First-principles data

When an O atom (neighbours Ga at 1.81 Å (which has 4 O), Ga at 1.88 Å (5 O), Zn at 1.97 Å (5 O)) in a-InGaZnO$_{4}$ (cooling rate 270 K/ps) (defect-free, quenched sample 4, 1 eV broadening, energy scale calibrated to ZnO's measured peak) is calculated with r²SCAN with half a core hole (remark: not checked against measurements; a learned potential made the glass), the O K-edge absorption cross section at the 1st of 4 peaks is 1.49 Mb, the absolute height of the 2nd of 4 peaks in the oxygen K-edge absorption spectrum is 0.66 Mb, the peak absorption cross section σ$_{peak}$ at the oxygen K edge (3rd peak out of 4) is 0.62 Mb and the O K-edge XAS peak cross-section (peak 4 of 4) is 0.46 Mb.